formula & space group & system & theory & result \\
\hline
lead zirconium oxide PbZrO₄ & #88 & - & the Bethe-Salpeter equation (on r²SCAN's bands) & BSE-calculated electron–hole binding energy of the lowest-lying spin-singlet exciton 0.149 eV; oscillator strength f of the lowest-energy bright exciton, maximized over light polarization 0.7 per nm³; total oscillator strength density of the lowest-lying bright exciton 0.23 per nm³; energy difference ΔE between the first non-dark singlet state and the lowest singlet state 0.000 meV; energy of the first bright exciton relative to the lowest singlet exciton 0.000 meV \\
GeH₃Cl & #36 & - & the Bethe-Salpeter equation (on r²SCAN's bands) & BSE-calculated electron–hole binding energy of the lowest-lying spin-singlet exciton 1.513 eV; singlet–triplet energy gap ΔE_ST 501.5 meV; oscillator strength f of the lowest-energy bright exciton, maximized over light polarization 2.28 per nm³; total oscillator strength density of the lowest-lying bright exciton 0.76 per nm³; energy difference ΔE between the first non-dark singlet state and the lowest singlet state 0.000 meV; energy of the first bright exciton relative to the lowest singlet exciton 0.000 meV \\
Ga2C4As2N2H16S7 & C2/c & - & the Bethe-Salpeter equation (on r²SCAN's bands) & BSE-calculated electron–hole binding energy of the lowest-lying spin-singlet exciton 0.832 eV; singlet–triplet energy gap ΔE_ST 378.8 meV; oscillator strength f of the lowest-energy bright exciton, maximized over light polarization 0.4 per nm³; total oscillator strength density of the lowest-lying bright exciton 0.13 per nm³; energy difference ΔE between the first non-dark singlet state and the lowest singlet state 14 meV; energy of the first bright exciton relative to the lowest singlet exciton 14 meV \\
magnesium cadmium sulfide Mg₂CdS₃ & #43 & - & the Bethe-Salpeter equation (on r²SCAN's bands) & BSE-calculated electron–hole binding energy of the lowest-lying spin-singlet exciton 0.212 eV; singlet–triplet energy gap ΔE_ST 25.7 meV; energy difference ΔE between the first non-dark singlet state and the lowest singlet state 0.000 meV; energy of the first bright exciton relative to the lowest singlet exciton 0.000 meV \\
Na₂CN₂ & #12 & - & the Bethe-Salpeter equation (on r²SCAN's bands) & BSE-calculated electron–hole binding energy of the lowest-lying spin-singlet exciton 1.308 eV; energy of the first bright exciton relative to the lowest singlet exciton 965 meV; energy difference ΔE between the first non-dark singlet state and the lowest singlet state 413 meV; total oscillator strength density of the lowest-lying bright exciton 0.29 per nm³; oscillator strength f of the lowest-energy bright exciton, maximized over light polarization 0.9 per nm³; singlet–triplet energy gap ΔE_ST 544.1 meV \\
Ba(BF₄)₂ & #12 & - & the Bethe-Salpeter equation (on r²SCAN's bands) & BSE-calculated electron–hole binding energy of the lowest-lying spin-singlet exciton 1.946 eV; energy difference ΔE between the first non-dark singlet state and the lowest singlet state 124 meV; energy of the first bright exciton relative to the lowest singlet exciton 124 meV \\
Na₂AsTe₂ & #19 & - & the Bethe-Salpeter equation (on r²SCAN's bands) & BSE-calculated electron–hole binding energy of the lowest-lying spin-singlet exciton 0.252 eV; singlet–triplet energy gap ΔE_ST 98.5 meV; oscillator strength f of the lowest-energy bright exciton, maximized over light polarization 1.0 per nm³; total oscillator strength density of the lowest-lying bright exciton 0.34 per nm³; energy difference ΔE between the first non-dark singlet state and the lowest singlet state 0.000 meV; energy of the first bright exciton relative to the lowest singlet exciton 0.000 meV \\
(C₆H₁₆O₂N₄)F₂ & #14 & gap: G0W0 & the Bethe-Salpeter equation (on r²SCAN's bands) & BSE-calculated electron–hole binding energy of the lowest-lying spin-singlet exciton 3.177 eV; energy of the first bright exciton relative to the lowest singlet exciton 1924 meV; energy difference ΔE between the first non-dark singlet state and the lowest singlet state 1924 meV; total oscillator strength density of the lowest-lying bright exciton 0.33 per nm³; oscillator strength f of the lowest-energy bright exciton, maximized over light polarization 1.0 per nm³; singlet–triplet energy gap ΔE_ST 452.3 meV \\